Computed values

HSE06 gives a neutral Ge vacancy (site 1 of 3) in La2Cu3PtGe4 (P-4m2) (30-atom cell) a density of states within about 0.4 eV of the Fermi energy of 0.346 states/eV per atom. PBEsol gives the (010) ordered Cd0.5Hg0.5S0.25Te0.75 surface (Cm) (4.5 Å thick layer) an ionisation energy of 5.31 eV. HSE06 predicts that a neutral Ir vacancy defect (Vac_Ir) (next to 2 Mg and 10 Zn) in Mg2Ir3Zn6 (C2/m) (33-atom supercell, referenced to the pure elements) (remark: doubtful: it includes the strain energy of another functional's geometry) has a ΔEf of 1.32 eV. LDA gives V4AgAuS8 (Cm) a density of states within about 0.4 eV of the Fermi energy of 0.593 states/eV per atom. TM gives Sb replacing Ti (Sb_Ti) in FeB-type TiSi (Pnma) (1 of 16 replaced) (remark: doubtful: it includes the strain energy of another functional's geometry) a ΔE_sub of 4.73 eV. HSE12s gives the (100) CaCuBi surface (P4/nmm) (11.3 Å thick layer) (remark: doubtful: it includes the strain energy of another functional's geometry) an E_surf of 0.69 J/m². r2SCAN predicts that NaLi3B4C4 (P-6m2) has a density of states within about 0.4 eV of the Fermi energy of 0.032 states/eV per atom, a modulus of rigidity (Hill average) of 116.2 GPa, a Young's modulus (Voigt–Reuss–Hill average) of 278.3 GPa, a C11 of 610.4 GPa, a C12 of 83.80 GPa and a C13 of -4.71 GPa. r2SCAN gives Sc3Ni3LiZn2Al3 (Imm2) an aggregate shear-wave velocity VS of 3.284 km s⁻¹ and a Debye temperature (elastic) of 446.8 K. PBEsol predicts that ordered CaAuP0.5Sb0.5 (P3m1) (remark: doubtful) has a density of states within about 0.4 eV of the Fermi energy of 0.243 states/eV per atom. HSE06 predicts that the (001) LaVO4 surface (I4_1/a) (11.9 Å thick layer) has a conduction band minimum below the vacuum level of 3.19 eV. PBEsol predicts that Re substituting for In in chalcopyrite AgInS2 (I-42d) (1 in 8) has a unit cell dimension a of 5.752 Å, a lattice constant c of 11.35 Å, an average distance from the dopant site to its 4 nearest neighbors of 2.246 Å and a volumetric strain based on volume per atom of -1.594 %. r2SCAN gives Al replacing Ge (Al_Ge) (next to 6 Cu and 3 Rh) in CuRhGe (P-62m) (1 of 9 replaced) a density of states within about 0.4 eV of the Fermi energy of 0.317 states/eV per atom.